Simulation summary

| compound | system | functional | remark | E_seg relative to the same defect in bulk TiSi2 (negative = bound) [eV] |
|---|---|---|---|---|
| diffusion of the pair of substitutional Mo and a vacancy on Ti sites along the (131) twin boundary in C54 TiSi2 | taking a as the shortest and c as the longest cell axis | GGA-PBEsol | not checked against measurements | -1.05 |
| diffusion of the interstitial N along the coincidence interface of C54 TiSi2(001) with Si-terminated 3C-SiC(111) | supercell of 3:7 surface unit cells, 10.7° in-plane rotation, 1.6% and 1% strain applied to SiC, indexed with a < b < c | GGA-PBEsol | the same calculation in r2SCAN missed its lab check; an idealized interface | -2.32 |
| diffusion of the pair of substitutional Cl and a vacancy on Si sites along the coherent interface of C54 TiSi2(001) with O-terminated α-quartz SiO2(0001) | supercell of 1:1 surface unit cells, 0.1° in-plane rotation, -2.9% and -3.4% strain applied to SiO2, indexed with a < b < c | r²SCAN | this method missed its lab check; an idealized interface | -3.75 |